{"formula": "orthorhombic LiGe2N3 (110)", "sg": "Cmc2_1", "case": "9.6-Å-thick slab", "xc": "r2SCAN", "γ_surf [J m⁻²]": 1.52}